First-principles data

According to optB88-vdW//rev-vdW-DF2, the reaction Ru(Me-amd)2(CO)2* → Ru(Me-amd)(CO)2* + Me-amd* on Ru(10-11) (Me-amd: N,N'-dimethylacetamidinate) (remark: the same calculation in rev-vdW-DF2 missed its lab check; a lower path, on which other bonds change too, may exist) has an activation energy from the adsorbed reactant of 0.23 eV and an apparent activation energy relative to the gas-phase reactant of -4.98 eV.

According to RPBE//rev-vdW-DF2, CH3C(O)CHCCH2/ScSi(010) (Sc/Si-terminated, axis convention c < a < b) (remark: the same calculation in rev-vdW-DF2 missed its lab check on binding energies; the program warned about an electronic state) has a ΔG_ads (harmonic approximation, 200 °C, 10 Pa) of -1.06 eV, a ΔG_ads (harmonic approximation, 300 °C, 10 Pa) of -0.75 eV and a ΔG_ads (harmonic approximation, 400 °C, 10 Pa) of -0.45 eV.

At the HSE06-D3(BJ)//r2SCAN+rVV10 level, an inhibitor layer of bis(dimethylamino)dimethylsilane (bound by SiMe2(NMe2)2 + H* → SiC4H12N* + C2H7N) on amorphous Al2O3 with 7.2 OH per nm² (1.11 nm² cell) (remark: r2SCAN+rVV10 missed its lab check on layers' densities and losses; one patch of a glass that a learned potential made; the slab has a lower form) shows a reaction energy per added molecule from 0 to 0.9 per nm² of -1.42 eV.

According to rev-vdW-DF2, CN adspecies on the Si-terminated (011) surface of IrSi (cell axes b < a < c) has a d(C_ads–Ir_surf), shortest of 1.95 Å, a d(N_ads–Si_surf), shortest of 1.91 Å and a d_C–N of the adsorbed species of 1.21 Å.

According to LDA on PBEsol geometries, non-crystalline W48Si12N40 (melt-quenched) (remark: a learned potential made the glass) has a density of states at the Fermi level of 0.40 states/(eV atom).

According to DFT-r2SCAN, H on O's site in monoclinic ZrO2 [P21/c] (on the 4e site with 3 Zr + 1 O neighbours at a mean 2.21 Å) has a net atomic charge of H from Bader analysis, defect charge state +1 of -0.63 e and a net atomic charge of H from Bader analysis, defect charge state -1 of -0.69 e.

According to DFT-PBEsol, Pt_4 cluster on the clean distorted cubic TaN(100) surface (lowest form found, unreacted with the surface) (remark: the same calculation in r2SCAN+rVV10 missed its lab check; rests on an intact structure that is metastable against reacting with the surface; the program warned about an electronic state; a soft, vacancy-free slab, unlike the real crystal) has a cluster binding energy per atom with respect to atoms in vacuum (> 0 if bound) of 5.76 eV.

According to HISS + transition-state theory with a kT/h prefactor, O vacancy in the vicinity of the a-InGaZnO4/a-Al2O3 interface (0.4 Å into the amorphous Al2O3 from interface 2, total charge 0, reaction: the O vacancy + H2 → 2 H on its cations) (remark: one path at one site in one model; the H2 is bound to the site; not checked against measurements) has a log10 of the backward rate constant in s⁻¹, including ZPE correction, at 125 °C of -0.2 and a log10 of the backward rate constant in s⁻¹, including ZPE correction, at 400 °C of 5.4.